Compound, System, Theory, Remark, Lowest-energy charge state throughout the monolayer MoS₂ gap [e]
O dangling bond (backed by two Hf) with Cl in place of the O near the interface of amorphous HfO2 on monolayer MoS2, "d_int = 1.4 Å (in a-HfO₂, from interface #2)", HSE06+D3(BJ), one site in one model; shallow levels aren't counted, 0.00